Compound	Case	Method	Remark	Stable charge state at the VBM of amorphous InGaZn4O7 [e]	Equilibrium defect charge in the n-type limit, EF = EC of amorphous InGaZn4O7 [e]
near-interfacial O_i defect in an a-Al2O3/a-InGaZn4O7 stack	2.3 Å into the amorphous Al2O3 from interface 2, bonded to 3 Al at charge 0, bonded to 3 Al at charge -2	DFT-HSE06	one site in one model; shallow levels aren't counted; the defect moves or rebonds away from this site	0.00	-2